Simulation summary

According to r2SCAN+rVV10, a slab model of the monoclinic HfO$_{2}$ (001) surface (P21/c, free-standing, 8 cation layers) (pristine surfaces, 2D lattice optimized, areas of the initial as-cut cell) (remark: not checked against measurements) has a mean cation q$_{Bader}$ (cation layer 1 from the surface, two-face average) of 2.59 e, a mean cation q$_{Bader}$ (cation layer 2 from the surface, two-face average) of 2.65 e, a mean cation q$_{Bader}$ (cation layer 3 from the surface, two-face average) of 2.65 e and a mean cation q$_{Bader}$ (cation layer 4 from the surface, two-face average) of 2.65 e.